CrIr₃ (P6₃/mmc) by DFT-r2SCAN => average volume per atom 13.8 A^3/atom
Ga4BiAs3 (P-43m) by r2SCAN+rVV10 => average volume per atom 24.6 A^3/atom
Ni₄Pt₃ (R3) by DFT-r2SCAN => average volume per atom 12.9 A^3/atom
H₂HfO₆Te (P1) by r2SCAN+D4 => average volume per atom 11.7 A^3/atom
Al₂LiSbTe₂ (I4̄m2) by r2SCAN+D4 => average volume per atom 29.4 A^3/atom
NbSe₂Tl₂ (R3m) by r2SCAN+rVV10 => average volume per atom 24.3 A^3/atom
1T-SiTe₂ by r2SCAN+rVV10 => average volume per atom 27.9 A^3/atom
GaGeLiN₄Si (Pc) by DFT-r2SCAN => average volume per atom 10.5 A^3/atom